DFT results

MoCl$_5$ on amorphous SiO$_2$ with 2.1 trimethylsiloxy (OSiMe3) and 2.1 OH groups per nm², 0.69 intact molecules per nm² by RPBE-D3//r²SCAN+rVV10 (remark: not checked against measurements; distant slab atoms move, so it may depend on the cell's size; one small patch, and a learned potential made the glass; the surface is metastable, as it has a lower form) => E$_{ad}$ (negative values indicate attraction to the surface) -0.57 eV